Computed values

compound	symmetry	case	theory	remark	substitution energy [eV]
hexagonal Ti₆BSn₂	P6̄2m, hexagonal	Al_Sn, 1 out of 6	DFT-LDA	doubtful: it includes the strain energy of another functional's geometry	0.59
monoclinic Ni₃Pd₂Pt₃Si₄	Pm, monoclinic	As_Si (next to 2 Ni, 1 Pd and 4 Pt), 1 out of 8	PET-OMAD-S (machine-learned potential)	-	1.51
monoclinic Zn₆S₅Se	Cm, monoclinic	Sb_S (site 1 of 5), 1 out of 10	MACE-MPA-0 (machine-learned potential)	-	2.79
monoclinic Ta₄As₃P	C2, monoclinic	Si_As (site 2 of 2), 1 out of 12	r2SCAN+D3(BJ)-ATM	doubtful	0.94
Sb4S3Te3	P1	Bi substituting for Te (site 3 of 3), 1 in 9	PBE+D3(BJ)	-	0.54
monoclinic GaInPAs	Pm, monoclinic	Ge_As (site 2 of 3), 1 out of 6	GGA-PBE	-	1.08
HgZn2SeTe2	Cm	Al substituting for Hg, under +4.5% of biaxial strain in the (10-10) plane (on the ordered crystal's own axes), 1 in 4	r²SCAN	-	-0.45
YScSi2O7	C2	Ga substituting for Si, 1 in 6	PET-OMat-S (machine-learned potential)	-	4.82
alpha-PbO2-type stannic oxide	Pbcn, orthorhombic	In_Sn, 1 out of 8	MACE-MPA-0 (machine-learned potential)	-	1.28
trigonal GaInAsSb	P3m1, trigonal	Pb_Ga, 1 out of 9	GGA-PBE	-	0.66
normal spinel magnesium gallium oxide	-	In_Mg, 1 out of 4	GGA-PBE	doubtful: it includes the strain energy of another functional's geometry	4.27
beta-germanium(IV) nitride	-	B_Ge, 1 out of 12	GGA-PBE	-	0.52
Si2N2O	Cmc21	S substituting for N, 1 in 12	optB88-vdW	doubtful: it includes the strain energy of another functional's geometry	4.82
rutile (titania)	-	Zr_Ti, 1 out of 8	GGA-PBE	-	-0.91
monoclinic CdSbS₂Br	C2/m, monoclinic	Na_Cd (next to 4 Br and 2 S), 1 out of 6	r²SCAN	-	0.15
Hf3Ge3N8	Imm2	C substituting for N (next to 2 Ge and 2 Hf), 1 in 16	GGA-PBE	doubtful: it includes the strain energy of another functional's geometry	3.21
rhombohedral germanium monotelluride	-	I_Te, 1 out of 16	r²SCAN	doubtful: it includes the strain energy of another functional's geometry	0.77
LaCu2Si2	I4/mmm	Ga substituting for Si, 1 in 10	GGA-PBEsol	-	0.43
hexagonal MoWSe₄	P6̄m2, hexagonal	P_Se (next to 3 Mo), -1.6% biaxial strain in the (0001) plane, 1/16 doping	DFT-LDA	doubtful: it includes the strain energy of another functional's geometry	1.16
monoclinic NbVAs₂Cl₂	P2/m, monoclinic	Ta_Nb, 1 out of 4	GGA-PBEsol	doubtful: the cell may not be fully relaxed	0.30
tetragonal AlGaP₂	P4̄m2, tetragonal	Hg_Ga, 1 out of 8	r²SCAN	doubtful	2.30
rhombohedral SnAlLi₅Ag	R3m, rhombohedral	Mg_Ag, 1 out of 4	GGA-PBEsol	-	0.19
FeSi-type RuSi	P213	As substituting for Si, 1 in 16	MACE-MPA-0 (machine-learned potential)	-	1.19
SiGe	I-4m2	Al substituting for Si (next to 2 Ge and 2 Si), 1 in 15	r²SCAN	-	0.61